DFT results

We ran r2SCAN on CoInPd2 [P4/mmm, No. 123] and found that its E_f is -0.28 eV atom⁻¹.
We ran MACE-MPA-0+D3(BJ) (machine-learned potential) on MgO2Sn [I4mm, No. 107] and found that its E_f is -2.02 eV atom⁻¹.
When HfTaZr [P4/nmm] is calculated with r2SCAN, the E_f is 0.18 eV atom⁻¹.
We ran PET-OMat-S (machine-learned potential) on H8SeSr8Te3 [C2/m, No. 12] and found that its E_f is -1.05 eV atom⁻¹.
We ran MACE-MPA-0 (machine-learned potential) on Ge3Hg3Se5Te [C2/m] and found that its E_f is -0.11 eV atom⁻¹.
We ran LDA on F6PaRb [Cmme, No. 67] (remark: doubtful: it includes the strain energy of another functional's geometry) and found that its E_f is -3.73 eV atom⁻¹.
We ran r2SCAN on CoIrNiSi6 [P3m1, No. 156] and found that its E_f is -0.44 eV atom⁻¹.
We ran PET-OMat-S (machine-learned potential) on AgCu8 [C2/m, No. 12] and found that its E_f is 0.04 eV atom⁻¹.
We ran PBEsol on Mg2PbSe4Sn [P2/m, No. 10] and found that its E_f is -0.83 eV atom⁻¹.
We ran PBEsol on Hg2NI [P63/mmc] and found that its E_f is 0.15 eV atom⁻¹.
When B2Co2Y [I4/mmm, No. 139] is calculated with RPA@PBEsol (remark: doubtful: it includes the strain energy of another functional's geometry), the E_f is -0.51 eV atom⁻¹.
We ran WC on CuNaPRb [P21/m, No. 11] (remark: doubtful: it includes the strain energy of another functional's geometry) and found that its E_f is -0.31 eV atom⁻¹.
We ran vdW-DF2 on Mg2O7Ta2 [Fd-3m, No. 227] and found that its E_f is -3.08 eV atom⁻¹.
We ran r2SCAN on ZrSiO4 [R-3m] and found that its E_f is -2.65 eV atom⁻¹. Experiment gives ZrSiO4 (phase not stated) a formation enthalpy of -2024 kJ/mol (single crystal, 298.15 K, derived from oxide decomposition equilibrium).
When CsRbO2 [C2/c] is calculated with HSE06, the E_f is -0.99 eV atom⁻¹.
We ran mBEEF on NbTaInC [P-3m1] and found that its E_f is -0.45 eV atom⁻¹.